Simulation summary

Compound & Space group & Theory & Result & expt. \\
\hline
KPrS$_{2}$ & R-3m, rhombohedral & r²SCAN+rVV10 & density 3.63 g/cm³; energy above competing phases -155 meV/atom & - \\
Ca(IO$_{3}$)$_{2}$ (calcium iodate) & P2$_{1}$, monoclinic & r²SCAN+rVV10 & density 4.64 g/cm³; energy above competing phases 22 meV/atom; cohesive energy 3.63 eV/atom & Ca(IO3)2 (lautarite, P21/c): density 4.59 g/cm³ (293 K) \\
MnVS3 & P21/m & r2SCAN & density 3.82 g/cm³; energy above competing phases 40 meV/atom; cohesive energy 4.39 eV/atom; states at Fermi level 0.34 per eV per atom & - \\
Re$_{4}$Ta$_{5}$V & P4/mmm, tetragonal & PBEsol & density 17.86 g/cm³; energy above competing phases 36 meV/atom; states at Fermi level 0.29 per eV per atom & - \\
Sc2ZnB6 & P6/mmm & PBEsol & density 4.29 g/cm³; energy above competing phases 92 meV/atom; states at Fermi level 0.24 per eV per atom & - \\
Hf5TiN5 & C2/m & r2SCAN & density 12.45 g/cm³; energy above competing phases 71 meV/atom; cohesive energy 7.22 eV/atom; states at Fermi level 0.34 per eV per atom & - \\
WMoO3 & R3c & r²SCAN+U & density 9.08 g/cm³; energy above competing phases 169 meV/atom & - \\
Mo$_{2}$O$_{6}$W & Pbcn, orthorhombic & r²SCAN+U & density 7.44 g/cm³; energy above competing phases 21 meV/atom & - \\
La2TiVO6 & P21/c & r²SCAN+U & density 6.32 g/cm³; energy above competing phases -33 meV/atom & - \\
HgPSb & P3m1, trigonal & r²SCAN+rVV10 & density 8.17 g/cm³; energy above competing phases 122 meV/atom; cohesive energy 2.24 eV/atom; states at Fermi level 0.26 per eV per atom & - \\
Ag3In8Ga & P422 & r2SCAN & density 8.01 g/cm³; energy above competing phases 33 meV/atom; cohesive energy 2.57 eV/atom; states at Fermi level 0.38 per eV per atom & - \\
TlPO$_{3}$ (thallium metaphosphate) & Pnma, orthorhombic & r²SCAN+rVV10 & density 5.91 g/cm³; energy above competing phases 14 meV/atom; cohesive energy 4.89 eV/atom & - \\
CuCrS$_{2}$ (copper chromium disulfide) & P2$_{1}$/m, monoclinic & r²SCAN+rVV10 & density 4.64 g/cm³; energy above competing phases 42 meV/atom; cohesive energy 4.25 eV/atom & - \\
Ba4Bi3O11 & Amm2 & r2SCAN & density 6.80 g/cm³; energy above competing phases 78 meV/atom; cohesive energy 4.50 eV/atom; states at Fermi level 0.15 per eV per atom & - \\
HfMgN$_{4}$V$_{2}$ & P-3m1, trigonal & r2SCAN & density 7.76 g/cm³; energy above competing phases 207 meV/atom; cohesive energy 5.88 eV/atom & - \\
AlAs$_{3}$KLiNa$_{4}$ & P-1, triclinic & r2SCAN & density 2.75 g/cm³; cohesive energy 2.54 eV/atom & - \\